## Ca2YCu4Ge4 (space group C2/m), La substituting for Ca, 1 in 6
SOGGA11 results
density of states within about 0.4 eV of the Fermi level: 0.399 states/eV per atom

## TiWB$_{2}$ (space group Amm2), neutral Ti vacancy, calculated in a cell of 28 atoms
DFT-HSE06 results
density of states within about 0.4 eV of the Fermi level: 0.236 states/eV per atom

## CoNiCuAl (space group F-43m)
SCAN results
density of states within about 0.4 eV of the Fermi level: 0.779 states/eV per atom

## Ta$_{3}$W$_{3}$Mo (space group Cm), Re-on-W substitution (site 1 of 3), 1 out of 12
r2SCAN+SOC results
density of states within about 0.4 eV of the Fermi level: 0.590 states/eV per atom

## Zr2Si (space group I4/mcm), Sr substituting for Zr, 1 in 16
DFT-r2SCAN results
density of states within about 0.4 eV of the Fermi level: 0.665 states/eV per atom

## CeNi9Si2 (space group I41/amd), Pt substituting for Ni (12-fold site), 1 in 18
DFT-r2SCAN results
density of states within about 0.4 eV of the Fermi level: 1.165 states/eV per atom

## NaCrF$_{6}$ (space group Fm-3m)
BLYP results
remark: doubtful: the average over energy may be far from the value at the Fermi level itself, and can even change the other way
density of states within about 0.4 eV of the Fermi level: 0.522 states/eV per atom

## 3R-niobium(IV) selenide
r2SCAN+D3(BJ) results
density of states within about 0.4 eV of the Fermi level: 0.711 states/eV per atom

## FePd$_{3}$Au (space group C2/c), neutral Fe vacancy, calculated in a cell of 30 atoms
r2SCAN+rVV10 results
density of states within about 0.4 eV of the Fermi level: 0.677 states/eV per atom
spin polarisation near the Fermi level: -46.73 %
net spin moment of the cell: 21.34 μB
largest spin moment on one atom: 3.583 μB

## Al (aluminium) (space group I4/mmm), Cd at a substitutional site, 1 out of 36
DFT-r2SCAN results
density of states within about 0.4 eV of the Fermi level: 0.380 states/eV per atom

## Ca$_{2}$Pt$_{6}$Si$_{3}$ (space group P31m), neutral Ca vacancy, calculated in a cell of 33 atoms
DFT-r2SCAN results
density of states within about 0.4 eV of the Fermi level: 0.379 states/eV per atom

## MnFePt$_{6}$Ni (space group Fmm2)
optB88-vdW results
density of states within about 0.4 eV of the Fermi level: 0.899 states/eV per atom
spin polarisation near the Fermi level: 0.99 %
largest spin moment on one atom: 3.471 μB